DFT results

[r2SCAN] silicon dangling bond back-bonded to three N atoms with an H atom added, near the interface of Si₃N₄ on the polar faces of Al₀.₂₅Ga₀.₇₅N, interface 2 between Al₀.₂₅Ga₀.₇₅N (N face, (000-1)) and amorphous Si₃N₄, 5.1 Å into the Si₃N₄ (remark: one site in one model; a lower structure may be missing; not checked against measurements): hydrogen binding energy relative to the interstitial 5.7 Å inside amorphous Si₃N₄, with the Fermi level at the middle of the Al₀.₂₅Ga₀.₇₅N band gap (positive if bound) = 1.45 eV